Calculated properties

[DFT-r2SCAN] SrBaP2O7 (Pnma): Ba-site V_zz = -5.91 ×10²¹ V/m², η_Q(Ba) = 0.04, magnitude of e²qQ/h at the Ba site = 33.7 MHz, highest pure quadrupole resonance frequency of barium = 16.9 MHz, Sr-site V_zz = -4.76 ×10²¹ V/m², η_Q(Sr) = 0.05
[DFT-r2SCAN] Zn2AgZr (Cmcm): Zr-site V_zz = 0.87 ×10²¹ V/m², η_Q(Zr) = 0.62, magnitude of e²qQ/h at the Zr site = 3.71 MHz, highest pure quadrupole resonance frequency of zirconium = 1.05 MHz, Ag-site V_zz = 2.33 ×10²¹ V/m², η_Q(Ag) = 0.58
[r2SCAN+rVV10] C16H13Cl5CoN4 (P-1): Co-site V_zz = 1.11 ×10²¹ V/m², η_Q(Co) = 0.99, magnitude of e²qQ/h at the Co site = 11.3 MHz, highest pure quadrupole resonance frequency of cobalt = 2.16 MHz
[DFT-r2SCAN] Pd6AcRbO8 (Pm-3): Rb-site V_zz = 0.00 ×10²¹ V/m², Ac-site V_zz = 0.00 ×10²¹ V/m², O-site V_zz = -15.7 ×10²¹ V/m², η_Q(O) = 0.00, magnitude of e²qQ/h at the O site = 9.74 MHz, highest pure quadrupole resonance frequency of oxygen = 2.92 MHz
[DFT-r2SCAN] Nb6MnRu5 (Immm): Mn-site V_zz = -0.60 ×10²¹ V/m², η_Q(Mn) = 0.27, magnitude of e²qQ/h at the Mn site = 4.76 MHz, highest pure quadrupole resonance frequency of manganese = 1.41 MHz
[DFT-r2SCAN] Al12Mg16La (R3m): La-site V_zz = -1.49 ×10²¹ V/m², η_Q(La) = 0.00, magnitude of e²qQ/h at the La site = 7.43 MHz, highest pure quadrupole resonance frequency of lanthanum = 1.59 MHz
[DFT-r2SCAN] Zn2CaSr (Amm2): Sr-site V_zz = 1.30 ×10²¹ V/m², η_Q(Sr) = 0.67, magnitude of e²qQ/h at the Sr site = 9.59 MHz, highest pure quadrupole resonance frequency of strontium = 1.54 MHz, Ca-site V_zz = 1.00 ×10²¹ V/m², η_Q(Ca) = 0.56
[r2SCAN+rVV10] TaHTeSe (R3m): Ta-site V_zz = -9.01 ×10²¹ V/m², η_Q(Ta) = 0.00, magnitude of e²qQ/h at the Ta site = 691 MHz, highest pure quadrupole resonance frequency of tantalum = 148 MHz, H-site V_zz = -0.64 ×10²¹ V/m², η_Q(H) = 0.00
[DFT-r2SCAN] La2Rh2Ge (C2/c): Ge-site V_zz = 2.21 ×10²¹ V/m², η_Q(Ge) = 0.71, magnitude of e²qQ/h at the Ge site = 10.5 MHz, highest pure quadrupole resonance frequency of germanium = 1.67 MHz
[DFT-r2SCAN] RuZr4N2 (Cmcm): Ru-site V_zz = -11.6 ×10²¹ V/m², η_Q(Ru) = 0.63, magnitude of e²qQ/h at the Ru site = 129 MHz, highest pure quadrupole resonance frequency of ruthenium = 36.2 MHz, N-site V_zz = -0.40 ×10²¹ V/m², η_Q(N) = 0.41
[DFT-r2SCAN] Hf3V2Al6 (Pmmn): V-site V_zz = 5.19 ×10²¹ V/m², η_Q(V) = 0.72, magnitude of e²qQ/h at the V site = 6.52 MHz, highest pure quadrupole resonance frequency of vanadium = 1.32 MHz
[DFT-r2SCAN] AlPdNiLa (P6_3mc): Al-site V_zz = 3.36 ×10²¹ V/m², η_Q(Al) = 0.00, magnitude of e²qQ/h at the Al site = 11.9 MHz, highest pure quadrupole resonance frequency of aluminum = 3.57 MHz
[DFT-r2SCAN] ScPd15Zn4 (P4/mmm): Sc-site V_zz = -0.31 ×10²¹ V/m², η_Q(Sc) = 0.00, magnitude of e²qQ/h at the Sc site = 1.63 MHz, highest pure quadrupole resonance frequency of scandium = 0.348 MHz
[r2SCAN+rVV10] InTeSe (P2_1/c): Se-site V_zz = 30.4 ×10²¹ V/m², η_Q(Se) = 0.60
[DFT-r2SCAN] GdRu2Al10 (Cmcm): Gd-site V_zz = -2.06 ×10²¹ V/m², η_Q(Gd) = 0.87, magnitude of e²qQ/h at the Gd site = 63.1 MHz, highest pure quadrupole resonance frequency of gadolinium = 35.3 MHz, Ru-site V_zz = 2.05 ×10²¹ V/m², η_Q(Ru) = 0.31
[DFT-r2SCAN] Hf3InCN (P-3m1): N-site V_zz = -0.66 ×10²¹ V/m², η_Q(N) = 0.00, magnitude of e²qQ/h at the N site = 0.324 MHz, highest pure quadrupole resonance frequency of nitrogen = 0.243 MHz
[r2SCAN+rVV10] Ca4Na3RbBr12 (Im-3): Rb-site V_zz = 0.00 ×10²¹ V/m², Na-site V_zz = 1.50 ×10²¹ V/m², η_Q(Na) = 0.13, magnitude of e²qQ/h at the Na site = 3.76 MHz, highest pure quadrupole resonance frequency of sodium = 1.89 MHz, Ca-site V_zz = 0.008 ×10²¹ V/m²
[r2SCAN+U] trisodium hexafluoroferrate (P2_1/c): Fe-site V_zz = 0.78 ×10²¹ V/m², η_Q(Fe) = 0.90
[DFT-r2SCAN] BaPt4Sn12 (Im-3): Ba-site V_zz = 0.00 ×10²¹ V/m², Sn-site V_zz = 11.7 ×10²¹ V/m², η_Q(Sn) = 0.62
[DFT-r2SCAN] Mn4MoSc (F-43m): Sc-site V_zz = 0.72 ×10²¹ V/m², η_Q(Sc) = 0.91, magnitude of e²qQ/h at the Sc site = 3.81 MHz, highest pure quadrupole resonance frequency of scandium = 0.744 MHz, Mo-site V_zz = 1.26 ×10²¹ V/m², η_Q(Mo) = 0.10
[r2SCAN+rVV10] Th2KRb3Se6 (C2/m): K-site V_zz = 1.93 ×10²¹ V/m², η_Q(K) = 0.58, magnitude of e²qQ/h at the K site = 2.82 MHz, highest pure quadrupole resonance frequency of potassium = 1.49 MHz, Th-site V_zz = 14.5 ×10²¹ V/m², η_Q(Th) = 0.58
[r2SCAN+rVV10] FrCeZnSe3 (Cmcm): Fr-site V_zz = 11.1 ×10²¹ V/m², η_Q(Fr) = 0.73, Zn-site V_zz = -4.41 ×10²¹ V/m², η_Q(Zn) = 0.10, magnitude of e²qQ/h at the Zn site = 13.0 MHz, highest pure quadrupole resonance frequency of zinc = 3.89 MHz
[r2SCAN+U] Np3CaCs4O12 (Im-3m): Cs-site V_zz = 7.61 ×10²¹ V/m², η_Q(Cs) = 0.00, magnitude of e²qQ/h at the Cs site = 0.631 MHz, highest pure quadrupole resonance frequency of cesium = 0.135 MHz, Ca-site V_zz = 0.00 ×10²¹ V/m²
[DFT-r2SCAN] Ta6PbCs2Cl18 (R-3): Ta-site V_zz = -19.2 ×10²¹ V/m², η_Q(Ta) = 0.01, magnitude of e²qQ/h at the Ta site = 1475 MHz, highest pure quadrupole resonance frequency of tantalum = 316 MHz